First-principles data

Sn7Ru2La3 (P2/m), Sn_Ru[0] center, 24-atom simulation cell by PBEsol => density of electronic states g(E) within roughly 0.4 eV on either side of the Fermi level 0.555 states/eV per atom
ZnY8P3Te4 (R-3m), Se_P center, on 1 of 6 sublattice sites by HSE06 => density of electronic states g(E) within roughly 0.4 eV on either side of the Fermi level 0.337 states/eV per atom
Al6Mn2YLa (Fm-3m) by SCAN => density of electronic states g(E) within roughly 0.4 eV on either side of the Fermi level 0.346 states/eV per atom
AlCuCr (P4/nmm), Cd_Al center, on 1 of 8 sublattice sites by WC => density of electronic states g(E) within roughly 0.4 eV on either side of the Fermi level 0.476 states/eV per atom
Ge6Si5C (Pm) by HSEsol => density of electronic states g(E) within roughly 0.4 eV on either side of the Fermi level 0.029 states/eV per atom
UYO4 (I41/amd), W_U center, on 1 of 4 sublattice sites by HSE06 (remark: doubtful) => density of electronic states g(E) within roughly 0.4 eV on either side of the Fermi level 0.002 states/eV per atom
Hf5Se9Te (P3m1), Cl substituting for Se (site 1 of 9), 1 in 27 by rVV10 => density of electronic states g(E) within roughly 0.4 eV on either side of the Fermi level 0.249 states/eV per atom
Ga3Pd2Ca (P6/mmm), Y_Ca center, on 1 of 6 sublattice sites by HISS => density of electronic states g(E) within roughly 0.4 eV on either side of the Fermi level 0.331 states/eV per atom
Ta2Hf3S2Se8 (P1), I_Se center (site 1 of 8), on 1 of 16 sublattice sites by optB88-vdW => density of electronic states g(E) within roughly 0.4 eV on either side of the Fermi level 0.259 states/eV per atom
Rh3BaGe2 (P6/mmm), Y_Ba center, on 1 of 6 sublattice sites by TPSS => density of electronic states g(E) within roughly 0.4 eV on either side of the Fermi level 0.355 states/eV per atom
Zr4Mg3 (I4/mmm) by r2SCAN => density of electronic states g(E) within roughly 0.4 eV on either side of the Fermi level 0.718 states/eV per atom
CuSn2Sb3 (Cc) by PBEsol => density of electronic states g(E) within roughly 0.4 eV on either side of the Fermi level 0.177 states/eV per atom
GaCoMo (I4mm), V_Ga[0] center, 27-atom simulation cell by r2SCAN => density of electronic states g(E) within roughly 0.4 eV on either side of the Fermi level 0.658 states/eV per atom, spin polarization around the Fermi energy -8.09 %, max. atomic spin moment ms 1.146 μB
Al4CuAg3La2 (P-4m2), Cu_Ag[0] center (4-fold site), 40-atom simulation cell by r2SCAN => density of electronic states g(E) within roughly 0.4 eV on either side of the Fermi level 0.591 states/eV per atom
PdPt2Ti2 (P4/mbm), V_Pd[0] center, 30-atom simulation cell by HSE06 => density of electronic states g(E) within roughly 0.4 eV on either side of the Fermi level 0.429 states/eV per atom
Sc3Zn2Ga (P-3m1), Ti substituting for Sc (8-fold site), 1 in 18 by LDA => density of electronic states g(E) within roughly 0.4 eV on either side of the Fermi level 0.746 states/eV per atom
Zr8CN7 (P4/mmm), neutral Zr vacancy (site 2 of 4), 32-atom cell by PBEsol => density of electronic states g(E) within roughly 0.4 eV on either side of the Fermi level 0.264 states/eV per atom
BiPtCa4O (I4mm) by r2SCAN+D3(BJ) => density of electronic states g(E) within roughly 0.4 eV on either side of the Fermi level 0.307 states/eV per atom
1T-ZrTe2 by LDA => density of electronic states g(E) within roughly 0.4 eV on either side of the Fermi level 0.339 states/eV per atom
Ga2CoTi6 (P-62m), V_Ti[0] center (14-fold site), 27-atom simulation cell by HSE06 => density of electronic states g(E) within roughly 0.4 eV on either side of the Fermi level 0.732 states/eV per atom
CuAl2-type Fe2B, O_B center, dopant: O, 25% by rSCAN => density of electronic states g(E) within roughly 0.4 eV on either side of the Fermi level 0.509 states/eV per atom, spin polarization around the Fermi energy -36.96 %, net spin magnetisation per cell 20.73 μB, max. atomic spin moment ms 2.660 μB
Al8CoRu7 (Cmmm) by LDA => density of electronic states g(E) within roughly 0.4 eV on either side of the Fermi level 0.745 states/eV per atom
TaV5W6 (Immm) by r2SCAN+SOC => density of electronic states g(E) within roughly 0.4 eV on either side of the Fermi level 0.851 states/eV per atom
Au2ScMg (P63/mmc), Mg_Sc[0] center, 32-atom simulation cell by PBEsol => density of electronic states g(E) within roughly 0.4 eV on either side of the Fermi level 0.544 states/eV per atom
AuPt9Nb2 (P4/mmm), V_Pt[0] center (site 1 of 4), 24-atom simulation cell by PBEsol => density of electronic states g(E) within roughly 0.4 eV on either side of the Fermi level 0.537 states/eV per atom
Lu4Te2SeS (P2/m) by AM05 => density of electronic states g(E) within roughly 0.4 eV on either side of the Fermi level 0.371 states/eV per atom
CsCl-type AlNi, vanadium-on-aluminum substitution, on 1 of 16 sublattice sites by LDA => density of electronic states g(E) within roughly 0.4 eV on either side of the Fermi level 0.546 states/eV per atom, spin polarization around the Fermi energy 0.18 %, net spin magnetisation per cell 0.127 μB, max. atomic spin moment ms 0.063 μB
Bi2NiO6 (Pnnm), Ni_i[0] center, 36-atom simulation cell by r2SCAN (remark: doubtful) => density of electronic states g(E) within roughly 0.4 eV on either side of the Fermi level 0.215 states/eV per atom, spin polarization around the Fermi energy 5.60 %, net spin magnetisation per cell 3.679 μB, max. atomic spin moment ms 1.659 μB
Co4Pt3Mn2 (C2/m) by HISS => density of electronic states g(E) within roughly 0.4 eV on either side of the Fermi level 0.290 states/eV per atom, spin polarization around the Fermi energy -30.53 %, max. atomic spin moment ms 4.100 μB
Sn2Mg (R32) by N12-SX (remark: doubtful) => density of electronic states g(E) within roughly 0.4 eV on either side of the Fermi level 0.358 states/eV per atom
Al3Y5C4 (P4/mbm), Si_C center (next to 1 Al), on 1 of 16 sublattice sites by BLYP => density of electronic states g(E) within roughly 0.4 eV on either side of the Fermi level 0.345 states/eV per atom
γ-AlTi (P4/mmm), Ga_Al center, on 1 of 16 sublattice sites by r2SCAN => density of electronic states g(E) within roughly 0.4 eV on either side of the Fermi level 0.798 states/eV per atom